First-principles data

amorphous Ge22As13Te6Se59 (at.%)
functional: r2SCAN with HSE06's shift
remark: a learned potential made the glass
refractive index at 1550 nm: 2.706